Simulation summary

According to a mean-field microkinetic model on optB88-vdW//rev-vdW-DF2 (worse than guessing on published processes), thermal (plasma-free) ALD of Ru on Ru(10-15), Ru(Me-amd)2(CO)2 + H2O chemistry (doses: 10 Pa for 2 s then 100 Pa for 10 s, with 5 s purges, Me-amd: N,N'-dimethylacetamidinate) (remark: this model missed its lab check; every site acts as a step edge in the model; the precursor already loosens a ligand as it lands; the model has no sink for the precursor's carbon, so any that stays limits growth; near this end, growth that counts as self-limited may still rise with the dose) has a minimum temperature of the ALD window, scanned from 50 to 400 °C of 175 °C.

At the transition-state theory on r2SCAN+rVV10 (no better than guessing on published processes) level, the initial uptake of RuO4 with no inhibitor on clean ruthenium (0001) versus OH-terminated amorphous TiO2 (4.1 OH/nm²) (under 10 Pa of precursor) (remark: this method missed its lab check on sticking probabilities; first steps on ideal surfaces, not a film's selectivity; one patch of a glass that a learned potential made; the limits are for a further step that takes 1 s or no time; this approach missed its lab check on selectivity; uptake on Ru(0001) may be too high) shows a lower limit of log_10[R_uptake(Ru(0001))/R_uptake(TiO2)] at 150 °C of 11.1, a lower limit of log_10[R_uptake(Ru(0001))/R_uptake(TiO2)] at 250 °C of 9.9, a lower limit of log_10[R_uptake(Ru(0001))/R_uptake(TiO2)] at 350 °C of 9.1, an upper limit of the log10 uptake-rate ratio Ru(0001)/TiO2 at 150 °C of 19.6, an upper limit of the log10 uptake-rate ratio Ru(0001)/TiO2 at 250 °C of 19.3 and an upper limit of the log10 uptake-rate ratio Ru(0001)/TiO2 at 350 °C of 19.0.